First-principles data

* Pd1 Ta6 V2 (No. 71): r²SCAN N(E) within ~0.4 eV of EF 0.948 states/eV per atom, excess enthalpy over a mechanical mixture of I4/mmm Ta8Pd and I4/mmm V8Pd 22.50 meV atom⁻¹
* Ni3 Pu1 (No. 166): rVV10 N(E) within ~0.4 eV of EF 1.998 states/eV per atom, electron spin polarization in an energy window around EF 68.05 %, maximum site-projected spin moment 4.521 Bohr magnetons
* Hf2Zr7 (P-62m), Nb substituting for Zr (11-fold site), 1 in 21: HSE N(E) within ~0.4 eV of EF 0.844 states/eV per atom
* ordered Hf0.5Zr0.5Ni2 (No. 216), neutral Ni vacancy (V_Ni), supercell size: 24 atoms: r²SCAN N(E) within ~0.4 eV of EF 0.845 states/eV per atom